First-principles data

amorphous SiO2 with a surface OH density of 4.1 nm⁻², band of the bend of OH bonded to Si (mixed with the motion of the slab's own bonds; the 3rd highest in wavenumber of 3 such; one mode per cell) at the reacting site before the step O-H* + SiMe3(OEt) → O-SiMe2(OEt)* + CH4, lateral cell size 1.5 nm²; PBEsol (remark: not checked against measurements; one small patch, and a learned potential made the glass; less sure, as it couples to atoms that were held; rough, from few k-points); integrated IR absorption intensity per cell, summed over both in-plane polarisations: 360 km/mol